Calculated properties

1. Si2H6* scission to SiH3SiH2* + H* on Si-terminated PtSi (011) (axis convention b < a < c) precovered by 17.7 Pt nm⁻², 1.58 nm² of surface per periodic cell: optB88-vdW//rev-vdW-DF2 (remark: the same calculation in rev-vdW-DF2 missed its lab check on clean surfaces' barriers; a pose with a barely broken bond is lower; an adsorbed state may be short-lived; no saddle, as the path falls straight to the products; a reactant or product has no intact minimum) maximum of the proposed path's energy profile (separately adsorbed products set to zero) 1.45 eV
2. SiH4* → SiH3* + H* step on CsCl-type RuSi(110) with Ru/Si termination and 16.5 Ru atoms nm⁻² of precoverage, 0.97 nm² of surface per periodic cell: r²SCAN+rVV10//rev-vdW-DF2 (remark: the same calculation in rev-vdW-DF2 missed its lab check on clean surfaces' barriers; the program warned about an electronic state; may include the slab's own magnetism; no saddle, as the path falls straight to the products; a reactant or product has no intact minimum; further bonds break past the saddle) maximum of the proposed path's energy profile (separately adsorbed products set to zero) 0.28 eV
3. surface step Al(CH3)3(ads) → Al(CH3)2(ads) + CH3(ads) on Al/Ir-terminated IrAl(110) with a preadsorbed PF3 coverage of 2.9 nm⁻², 1.02 nm² of surface per periodic cell: r²SCAN+rVV10//rev-vdW-DF2 (remark: the same calculation in rev-vdW-DF2 missed its lab check on clean surfaces' barriers; a bond is so stretched that an adsorbate may be little more than its pieces; no saddle, as the path falls straight to the products) maximum of the proposed path's energy profile (separately adsorbed products set to zero) 0.59 eV
4. the reaction Si3H8* → SiH3SiH2SiH2* + H* on Si-terminated NbSi2(10-12) precovered with 5.2 I per nm², 1.53 nm² cell: optB88-vdW//rev-vdW-DF2 (remark: the same calculation in rev-vdW-DF2 missed its lab check on clean surfaces' barriers; the layer rearranges into a higher form than its reference, and a lower one may exist; the surface itself rearranges; no saddle, as the path falls straight to the products) maximum of the proposed path's energy profile (separately adsorbed products set to zero) 0.82 eV
5. reaction O3* → O2* + O* on Ir(111) precovered with 1.9 hfac per nm², 1.61 nm² cell, hfac: hexafluoroacetylacetonate: r²SCAN+rVV10//rev-vdW-DF2 (remark: the same calculation in rev-vdW-DF2 missed its lab check on clean surfaces' barriers; no saddle, as the path falls straight to the products) maximum of the proposed path's energy profile (separately adsorbed products set to zero) 2.15 eV, peak energy of the proposed reaction pathway with respect to the gaseous reactant -2.94 eV
6. the reaction Si3H8* → SiH3SiH2* + SiH3* on Si-terminated tetragonal WSi2(112) precovered with 12.9 O per nm², 1.24 nm² cell: rev-vdW-DF2 (remark: this method missed its lab check on clean surfaces' barriers; the surface itself rearranges; the layer rearranges into a higher form than its reference, and a lower one may exist; may include a further rebuilding of the surface; a lower path may have been missed; no saddle, and the path may rise further) maximum of the proposed path's energy profile (separately adsorbed products set to zero) 2.91 eV, peak energy of the proposed reaction pathway with respect to the gaseous reactant 2.27 eV
7. the reaction H2O2* → 2 OH* on Mo(110) precovered with 2.3 acac per nm², 1.75 nm² cell, acac: acetylacetonate: optB88-vdW//rev-vdW-DF2 (remark: the same calculation in rev-vdW-DF2 missed its lab check on clean surfaces' barriers; the layer rearranges into a lower form than its reference; the layer has a lower arrangement that the search missed; no saddle, as the path falls straight to the products; a reactant or product has no intact minimum) maximum of the proposed path's energy profile (separately adsorbed products set to zero) 5.00 eV
8. H loss from Si3H8* to give SiH3SiH2SiH2* and H* on the Si-terminated (110) facet of Mo3Si already carrying 5.9 I adatoms per nm², 1.35 nm² of surface per periodic cell: optB88-vdW//rev-vdW-DF2 (remark: the same calculation in rev-vdW-DF2 missed its lab check on clean surfaces' barriers; the barrier may be far too high, as the top wasn't joined to the reactant; getting through the layer probably has a higher barrier; no saddle, as the path falls straight to the products) maximum of the proposed path's energy profile (separately adsorbed products set to zero) 0.51 eV, peak energy of the proposed reaction pathway with respect to the gaseous reactant 0.57 eV
9. the reaction SiH3Cl* → SiH2Cl* + H* on Si-terminated C54-TiSi2(111) precovered with 3.7 N(CH3)2 per nm², 1.36 nm² cell: r²SCAN+rVV10//rev-vdW-DF2 (remark: the same calculation in rev-vdW-DF2 missed its lab check on clean surfaces' barriers; the layer rearranges into a higher form than its reference, and a lower one may exist; no saddle, as the path falls straight to the products) maximum of the proposed path's energy profile (separately adsorbed products set to zero) 0.24 eV
10. reaction SiH4* → SiH3* + H* on Rh(111) precovered with 1.3 hfac per nm², 1.57 nm² cell, hfac: hexafluoroacetylacetonate: r²SCAN+rVV10//rev-vdW-DF2 (remark: the same calculation in rev-vdW-DF2 missed its lab check on clean surfaces' barriers; no saddle, as the path falls straight to the products; the slab's lower magnetic state isn't used; further bonds break past the saddle) maximum of the proposed path's energy profile (separately adsorbed products set to zero) 3.22 eV, peak energy of the proposed reaction pathway with respect to the gaseous reactant -0.15 eV
11. reaction Al(CH3)3* → Al(CH3)2* + CH3* on Al-terminated γ-TiAl(110) precovered with 3.7 CH3CH(CH3)O per nm², 1.37 nm² of surface per periodic cell: optB88-vdW//rev-vdW-DF2 (remark: the same calculation in rev-vdW-DF2 missed its lab check on clean surfaces' barriers; the layer rearranges into a higher form than its reference, and a lower one may exist; the search may have missed a lower arrangement of the layer; the barrier may be far too high, as the top wasn't joined to the reactant; no saddle, as the path falls straight to the products) maximum of the proposed path's energy profile (separately adsorbed products set to zero) 1.49 eV, peak energy of the proposed reaction pathway with respect to the gaseous reactant 0.04 eV
12. splitting of Al(CH3)3* into Al(CH3)2* and CH3* on the aluminum-terminated (100) face of RuAl already carrying 22.3 adsorbed ruthenium atoms per square nanometer, 1.07 nm² of surface per periodic cell: optB88-vdW//rev-vdW-DF2 (remark: the same calculation in rev-vdW-DF2 missed its lab check on clean surfaces' barriers; the program warned about an electronic state; an adsorbed state may be short-lived; the surface itself rearranges; the layer rearranges into a lower form than its reference; the layer has a lower arrangement that the search missed; the layer is metastable; no saddle was found on the path) maximum of the proposed path's energy profile (separately adsorbed products set to zero) 0.68 eV